monoclinic GaBrCl2 [#12] by HSE06 → calculated bandgap energy 4.8 eV